* stannite-type CuZn2InS4, small electron polaron: r2SCAN (remark: no self-trapped carrier was found) polaron stabilization energy 0.00 eV
* KPt2S3 (space group R-3m), self-trapped electron: r2SCAN (remark: no self-trapped carrier was found) polaron stabilization energy 0.00 eV
* tetragonal SrZnAsF (space group P4/nmm), small electron polaron: r2SCAN (remark: no self-trapped carrier was found) polaron stabilization energy 0.00 eV
* tetragonal silver tetraiodomercurate (space group P-42m), small electron polaron: r²SCAN+rVV10 (remark: no self-trapped carrier was found) polaron stabilization energy 0.00 eV
* orthorhombic NaAgZnF4 (space group Imma), small electron polaron: r2SCAN (remark: no self-trapped carrier was found) polaron stabilization energy 0.00 eV
* fergusonite LuNbO4 (space group C2/c), self-trapped hole: r2SCAN polaron stabilization energy 0.30 eV, energy level above the valence band maximum 1.17 eV, lattice deformation energy 0.87 eV
* ZrF4 (space group P21/c), self-trapped electron: r2SCAN polaron stabilization energy 0.88 eV, energy level below the conduction band minimum 2.20 eV, lattice deformation energy 1.32 eV, barrier height for site-to-site hopping 0.32 eV
* monoclinic CaB5O8(OH)·H2O (space group P21/c), self-trapped hole polaron: r²SCAN+rVV10 polaron stabilization energy 1.31 eV, energy level above the valence band maximum 3.90 eV, lattice deformation energy 2.59 eV, barrier height for site-to-site hopping 1.22 eV
* low-temperature monoclinic barium bismuthate (space group P21/c), self-trapped hole polaron: r2SCAN (remark: no self-trapped carrier was found) polaron stabilization energy 0.00 eV
* orthorhombic Bi2Se3 (space group Pnma), self-trapped electron: r²SCAN+rVV10 (remark: no self-trapped carrier was found) polaron stabilization energy 0.00 eV
* double perovskite strontium yttrium tantalate, self-trapped hole polaron: r2SCAN polaron stabilization energy 0.72 eV, energy level above the valence band maximum 1.89 eV, lattice deformation energy 1.17 eV, barrier height for site-to-site hopping 0.33 eV
* BaZnP2O7 (space group P-1), self-trapped electron: r2SCAN polaron stabilization energy 0.44 eV, energy level below the conduction band minimum 2.47 eV, lattice deformation energy 2.03 eV, barrier height for site-to-site hopping 0.44 eV
* tetragonal CaB2C2 (space group I4/mcm), small electron polaron: r2SCAN (remark: no self-trapped carrier was found) polaron stabilization energy 0.00 eV
* monoclinic C8H7KO2S (space group P21/c), self-trapped hole polaron: r²SCAN+rVV10 polaron stabilization energy 0.34 eV, energy level above the valence band maximum 0.92 eV, lattice deformation energy 0.58 eV, barrier height for site-to-site hopping 0.14 eV
* tetragonal LaBiCu2O2S2 (space group P4mm), self-trapped hole polaron: r2SCAN (remark: no self-trapped carrier was found) polaron stabilization energy 0.00 eV
* rhombohedral cadmium cyanamide (space group R-3m), self-trapped hole polaron: r2SCAN (remark: no self-trapped carrier was found) polaron stabilization energy 0.00 eV